compound, case, method, remark, harmonic vibrational frequency [cm-1]
Si(110) with adsorbed H covering the rest of the surface, "band of the torsion of SiH bonded to Si (mixed with the bend of H bonded to two Si; one mode per cell) at the reacting site after the step SiH2Cl* → SiH* + HCl(g) (at two bonded surface atoms (Si-SiH2Cl and Si-H)), cell covering 1.3 square nanometres", rev-vdW-DF2, the product may have lower forms, 508